DFT results

1. thermal ALD of rhodium on (111)-oriented rhodium by consecutive exposures to Rh(C2H4)2(acetylacetonate), O3 and H2, doses: 10 Pa for 2 s then 100 Pa for 10 s then 100 Pa for 10 s, with 5 s purges, acac: acetylacetonate: a mean-field microkinetic model on optB88-vdW//rev-vdW-DF2 (worse than guessing on published processes) (remark: this model missed its lab check; the model has no sink for the precursor's carbon, so any that stays limits growth; no sign that the precursor is stable) upper edge of the ALD window within the scanned range of 50 to 400 °C 400 °C
2. thermal ALD of ruthenium films on Ru(10-15) from the amidinate precursor Ru(Me-amd)2(CO)2 with NH3 as the second reactant, doses: 10 Pa for 2 s then 100 Pa for 10 s, with 5 s purges, Me-amd: N,N'-dimethylacetamidinate: a mean-field microkinetic model on RPBE//rev-vdW-DF2 (worse than guessing on published processes) (remark: this model missed its lab check; every site acts as a step edge in the model; the precursor already loosens a ligand as it lands; the model has no sink for the precursor's carbon, so any that stays limits growth; no sign that the precursor is stable; near this end, growth that counts as self-limited may still rise with the dose) upper edge of the ALD window within the scanned range of 50 to 400 °C 400 °C